compound & space group & system & functional & remark & result & measured \\
\hline
Ba$_3$Ga$_3$Si$_2$NbO$_{14}$ & P321, #150 & substitutional H on the O site (site 1 of 3), H doping level: 3.57% & vdW-DF3-opt2 & - & computed maximum bandgap in the neighbourhood of the Fermi energy 3.513 eV; computed E$_{gap}$ (HOMO-LUMO) 0.000 eV & - \\
InGa3Sb4 & Pmm2 & - & HISS & - & computed maximum bandgap in the neighbourhood of the Fermi energy 0.793 eV; computed E$_{gap}$ (HOMO-LUMO) 0.793 eV & Ga0.75In0.25Sb (alloy, F-43m): band gap 0.5 eV (polycrystal, 300 K, electrical and optical) \\
Sc$_3$GaAl$_2$N$_6$ & P3m1, #156 & substitutional C on the N site (site 6 of 6), 1 of 18 replaced & PBE0 & doubtful & computed maximum bandgap in the neighbourhood of the Fermi energy 2.890 eV & - \\
MgZn$_7$S$_4$Se$_4$ & P3m1, #156 & substitutional I on the Se site (site 3 of 4), I doping level: 25% & r²SCAN0 & doubtful: the run may have ended in a false, metastable or unconverged electronic or spin state & computed maximum bandgap in the neighbourhood of the Fermi energy 1.771 eV; computed E$_{gap}$ (HOMO-LUMO) 0.000 eV; total spin moment per cell 0.250 μB; max. atomic spin moment m$_s$ 0.059 μB & - \\
delafossite copper aluminum oxide & R$\bar{3}$m, #166 & substitutional Pb on the Cu site, Pb doping level: 25% & r2SCAN & - & computed maximum bandgap in the neighbourhood of the Fermi energy 0.621 eV; computed E$_{gap}$ (HOMO-LUMO) 0.000 eV & - \\
La$_3$ScO$_6$ & Amm2, #38 & substitutional N on the O site (next to 2 Sc), 1 of 18 replaced & DSH & - & computed maximum bandgap in the neighbourhood of the Fermi energy 3.593 eV; computed E$_{gap}$ (HOMO-LUMO) 3.593 eV; total spin moment per cell 1 μB; max. atomic spin moment m$_s$ 0.739 μB & - \\
VAl$_4$O$_7$ & Cmcm, #63 & - & r2SCAN & - & computed maximum bandgap in the neighbourhood of the Fermi energy 0.808 eV; computed E$_{gap}$ (HOMO-LUMO) 0.808 eV & - \\
Bi$_2$Ge$_3$O$_9$ & P6$_3$/m, #176 & substitutional Zn on the Bi site, 1 of 4 replaced & HSE06 & - & computed maximum bandgap in the neighbourhood of the Fermi energy 4.174 eV; computed E$_{gap}$ (HOMO-LUMO) 0.298 eV; max. atomic spin moment m$_s$ 0.122 μB & - \\